First-principles data

Y2InZrN2 (10-10) (P63/mmc) by PBEsol → work function 3.15 eV